| Crystal | Space group | System | Theory | Result |
|---|---|---|---|---|
| Ba3Sr5Mg | Imm2 | +1.5% biaxial strain in the (010) plane | r²SCAN | longest distance from Mg to its first shell of neighbours 3.981 Å; strain normal to the (010) plane -1.375 % |
| Mg2PN3 | Cmc21 | +1.5% uniaxial strain along [001] | HSE06 | longest distance from Mg to its first shell of neighbours 2.129 Å; mean transverse strain -0.390 % |
| CsMg2Cu2As3 | Pmmm | at 1.5 GPa | r²SCAN | longest distance from Mg to its first shell of neighbours 2.915 Å; change in volume -3.705 % |
| MgCdCoAs2O8 | P1 | -0.8% biaxial strain in the (001) plane | PBEsol | longest distance from Mg to its first shell of neighbours 2.150 Å; strain normal to the (001) plane 0.431 % |
| alpha-Mg2V2O7 | P21/c | -2% uniaxial strain along [010] | HSE06 | longest distance from Mg to its first shell of neighbours 2.192 Å; mean transverse strain 0.611 % |
| Mg2Zn4Se5Te | Cm | +1% biaxial strain in the (100) plane | HSE06 | longest distance from Mg to its first shell of neighbours 2.740 Å; strain normal to the (100) plane -0.671 % |
| LiMgLa2Ru2Si4 | C222 | - | r²SCAN | longest distance from Mg to its first shell of neighbours 2.542 Å |
| Mg2GeSiO6 | Cc | -1.2% uniaxial strain along [001] | r²SCAN | longest distance from Mg to its first shell of neighbours 2.373 Å; mean transverse strain 0.252 % |